CrVO4-type FeO<sub>4</sub>P by r²SCAN+U -> shear modulus of elasticity 73 GPa, Young's modulus of elasticity 180 GPa